First-principles data

r²SCAN gives half-Heusler LiAlSi a density of 1.99 g/cm³, an energy above competing phases of -102 meV/atom and a cohesive energy of 3.53 eV/atom.
r2SCAN+rVV10 predicts that GeAsTe$_3$ (P2$_1$/m, #11) has a density of 6.15 g/cm³, an energy above competing phases of 52 meV/atom, a cohesive energy of 2.91 eV/atom and a states at Fermi level of 0.35 per eV per atom.
r2SCAN+rVV10 predicts that double perovskite strontium magnesium tungstate (I4/m, #87) has a density of 6.50 g/cm³, an energy above competing phases of -58 meV/atom and a cohesive energy of 6.20 eV/atom.
r²SCAN gives Ni2Zn3Si (Fd-3m) a density of 7.64 g/cm³, an energy above competing phases of -22 meV/atom, a cohesive energy of 3.39 eV/atom and a states at Fermi level of 0.28 per eV per atom.
r²SCAN predicts that FeBi (P6$_3$/mmc, #194) has a density of 10.29 g/cm³, an energy above competing phases of 368 meV/atom, a cohesive energy of 3.10 eV/atom and a states at Fermi level of 0.45 per eV per atom.
r²SCAN predicts that BaLa$_2$CoO$_5$ (P4/mbm, #127) has a density of 6.63 g/cm³ and a cohesive energy of 6.12 eV/atom.
r2SCAN+rVV10 gives SrMg$_2$Bi$_2$ (P$\bar{3}$m1, #164) a density of 5.82 g/cm³, an energy above competing phases of -105 meV/atom and a cohesive energy of 2.89 eV/atom.
GGA-PBEsol gives Th$_2$Tl (I4/mcm, #140) a density of 12.39 g/cm³, an energy above competing phases of 30 meV/atom and a states at Fermi level of 0.91 per eV per atom.